ordered Ga0.8Al0.2P0.4As0.6 (Cm), Sb_As center (site 2 of 3), 1 in every 9 substituted | HSE06@PBE | computed largest gap near EF 1.551 eV | computed energy gap between occupied and unoccupied states 1.551 eV
ordered GaAs0.75P0.25 (P-43m), neutral Ga_P center, 32 atoms per supercell | PBEsol | mean radial shift ⟨Δr⟩ of the defect's first neighbours (negative if inward) 0.052 angstrom | max. displacement of host atoms 0.052 angstrom
LiTi3S6 (P-3m1), neutral Li_Ti center (site 2 of 2), 30 atoms per supercell | GFN1-xTB (tight binding) (remark: doubtful: it relaxed to a cell whose proportions differ from the given one's by over 8%) | density of states N(E) averaged over approximately EF ± 0.4 eV 0.970 states/eV per atom
Al6As5P (P31m) | PBE | average electronic part of the relative permittivity 9.248
ordered W0.5Mo0.5S2 (Pm), nanosheet, 2L | LDA (remark: doubtful) | conduction band minimum below the vacuum level 4.4 eV
β-LiPb (Pm-3m), neutral Pb vacancy, 32-atom cell | r2SCAN | density of states N(E) averaged over approximately EF ± 0.4 eV 0.339 states/eV per atom
Ti2SiSn (Pmn21), (100) surface, 5.7 Å film | PBE | work function 4.2 eV
RhCuAl4 (I422), neutral v_Rh center, vs. pure elements, 24 atoms/cell | TPSS (remark: doubtful: it includes the strain energy of another functional's geometry) | defect formation energy 2.9 eV
InLiO (P4/mmm), Zn_In center, -1.5% biaxial strain in the (001) plane (indexed on the ordered cell), 1 in 8 | rev-vdW-DF2 (remark: doubtful: it includes the strain energy of another functional's geometry) | substitutional energy -0.3 eV
chalcopyrite MgSnAs2 | SevenNet-0 (machine-learned potential) | atomic volume 29 A^3/atom
ordered Si1.5Ge0.5C (P3m1), Bi_Ge center, 1 in every 4 substituted | PBE+D3(BJ) | density of states N(E) averaged over approximately EF ± 0.4 eV 0.163 states/eV per atom
FeCoPd(1 1 0) (I4mm), 7.8 Å thick film | PBEsol | density of states N(E) averaged over approximately EF ± 0.2 eV 1.091 states/eV per atom | near-EF spin polarization -71.98 % | largest on-site spin moment 2.927 μ_B